Simulation summary

A Zn atom (bonded to 4 O; 3.21 Å from the defect) at an O vacancy (charge +2; the missing O was bonded to 1 In, 1 Ga and 2 Zn; nearest metals Ga at 2.4 Å, In at 2.5 Å, Zn at 2.5 Å, Zn at 2.8 Å and Ga at 3.2 Å) in low-density a-InGaZnO4 (ρ = 5.53 g/cm³) was studied in LAK on r²SCAN geometries (remark: such values missed their lab check; a learned potential made the glass), where its ⁶⁷Zn quadrupolar coupling constant C_Q equals 38.4 MHz.

Within LAK on r²SCAN geometries, a Zn atom (bonded to 3 O; to 4 O without the defect; 2.64 Å from the defect) at an O vacancy holding one H (charge +1; as H on metal; the missing O was bonded to 4 Zn; nearest metals Zn at 2.0 Å, Zn at 2.1 Å, Zn at 2.2 Å, Zn at 2.6 Å and Zn at 3.6 Å) in indium zinc oxide (amorphous, 1 In per 5 Zn) (remark: such values missed their lab check; a learned potential made the glass; includes a lasting rearrangement of the glass) is found to have a ⁶⁷Zn quadrupolar coupling constant C_Q of 49.4 MHz.